formula	symmetry	system	theory	remark	result
monoclinic SnGeSiN4(010)	P21/m, #11	4.7 Å thin film	r²SCAN	-	calculated direct band gap 0.342 eV
YSc2InN4	Pmm2	neutral In interstitial, 32-atom cell	GGA-PBE	-	calculated largest eigenvalue gap in the neighborhood of the Fermi level 0.605 eV; calculated E_gap (HOMO-LUMO) 0.000 eV
orthorhombic TaNb4VN6	Amm2, #38	-	GGA-PBEsol	-	E_form -1.32 eV atom⁻¹
monoclinic ordered Hf0.5Zr0.5O2	Pc, #7	-	GGA-PBE	-	mean atomic volume 11.8 Å3/atom
orthorhombic BaAg2SnSe4(001)	I222, #23	4.3 Å thin film	GGA-PBEsol	doubtful: it includes the strain energy of another functional's geometry	specific surface energy 0.33 J m⁻²
quaternary Heusler RuFeCoSi	-	-	LDA	-	mean atomic volume 11.4 Å3/atom
AlCl3	C2/m	sheet, 2 layers	PET-OMat-S+D3(BJ) (machine-learned potential)	-	cleaving energy 0.19 J m⁻²
monoclinic Sc5Al2N7	C2/m, #12	-	GGA-PBE	doubtful: it includes the strain energy of another functional's geometry	E_form -1.63 eV atom⁻¹
monoclinic SrHfRu4Si4	C2/m, #12	-	optB88-vdW	-	DOS near E_F (about ±0.2 eV) 0.472 states/eV per atom
PbSnSTe	Cm	-	PBE0	-	calculated band gap 1.04 eV
1T-TiSe2	-	-	GGA-PBEsol	-	DOS near E_F (about ±0.2 eV) 0.313 states/eV per atom; mean Fermi velocity ⟨v_F⟩ 4.296 10⁵ m/s
tetragonal TiIrO4	I-4m2, #119	neutral titanium-on-iridium antisite defect (TiIr), supercell of 30 atoms	GGA-PBE	doubtful	DOS near E_F (about ±0.4 eV) 0.381 states/eV per atom